bare θ-TaN(0001), ending in Ta, surface Ta atom (bonded to 3 N, and to 2 O of the adsorbate; level with the adsorbate-free surface's top heavy atom) beside reacted hexafluoroacetylacetone (enol) (split into C5HF6O2 (on Ta) and H (on Ta)), coverage = 1.12/nm2 by r2SCAN ΔSCF on r2SCAN+rVV10 geometries (remark: its lab check passed, but had no case like this; the surface is metastable, as it has a lower form; its calibration, in a metal, may not carry over; other products may be lower) -> Ta 4f7/2 binding energy (referenced to the Fermi level, calibrated to one measured line) 23.33 eV
adsorbate-free Ta(110), surface Ta atom (bonded to 10 Ta, and to Ta of the adsorbate; 0.3 Å below the adsorbate-free surface's top heavy atom) beside the adsorbed product of the step TaCl5 → TaCl4* + Cl*, coverage = 0.81/nm2 by r2SCAN ΔSCF on r2SCAN+rVV10 geometries (remark: its lab check passed, but had no case like this; the product may have lower forms) -> Ta 4f7/2 binding energy (referenced to the Fermi level, calibrated to one measured line) 21.35 eV, tantalum 4f7/2 core-electron binding energy shift (ΔCEBE) from the same level in the substrate -0.21 eV, initial-state contribution to the Ta 4f7/2 core-level shift relative to the substrate peak -0.30 eV, core-hole screening contribution to the Ta 4f7/2 BE shift relative to the substrate signal 0.09 eV